At the HISS level, an O vacancy with 2 neighboring O replaced by 2 N, near the a-Al$_2$O$_3$/a-InGaZnO$_4$ interface (2.4 Å into the amorphous InGaZnO4 from interface 1) (remark: one site in one model; shallow levels aren't counted; involves a charge at which two N have bonded as N2 or its anion; a nearby site is lower; a lower state of another sort isn't counted; the defect moves or rebonds away from this site; includes a wider rearrangement of the stack) shows an equilibrium trap charge state with E$_F$ at E$_v$ of a-InGaZnO$_4$ of 6 e.
According to HSE06, an O vacancy with added N near the interface of amorphous SiO2 on amorphous InGaZnO4 (3.3 Å into the amorphous InGaZnO4 from interface 1) (remark: one site in one model; shallow levels aren't counted; the passivant doesn't stay bonded at the defect; includes a wider rearrangement of the stack; a more oxidized form may be more stable) has an equilibrium trap charge state with E$_F$ at E$_v$ of a-InGaZnO$_4$ of 5 e.